{"formula": "Ba3Li", "sg": "Fm-3m", "xc": "r²SCAN", "remark": "doubtful: it includes the strain energy of another functional's geometry", "enthalpy of mixing ΔH_mix with respect to pure Im-3m barium and Im-3m lithium [meV atom⁻¹]": 121.9}